First-principles data

CaB4O7 in Cmcm by r²SCAN (remark: without LO-TO splitting) → highest zone-center phonon frequency 1232 cm⁻¹
LaCoAl6 in P4/mmm, No. 123 by PBEsol (remark: without LO-TO splitting) → highest zone-center phonon frequency 424 cm⁻¹
Cu2In3Bi in Fmm2, No. 42 by PBEsol (remark: without LO-TO splitting) → highest zone-center phonon frequency 149 cm⁻¹
RbSiTe2 in I4/mcm by PET-OMat-S (machine-learned potential) (remark: without LO-TO splitting) → highest zone-center phonon frequency 317 cm⁻¹
Cd2As2O7 in P-1, No. 2 by MACE-MPA-0 (machine-learned potential) (remark: without LO-TO splitting) → highest zone-center phonon frequency 868 cm⁻¹
MnNi3Cu3 in I4mm, No. 107 by MACE-MPA-0 (machine-learned potential) (remark: without LO-TO splitting) → highest zone-center phonon frequency 261 cm⁻¹
Ba2PbTeO6 in C2/m, No. 12 by SevenNet-0 (machine-learned potential) (remark: without LO-TO splitting) → highest zone-center phonon frequency 608 cm⁻¹
Li2InICl2 in I-42m, No. 121 by PBEsol (remark: without LO-TO splitting) → highest zone-center phonon frequency 396 cm⁻¹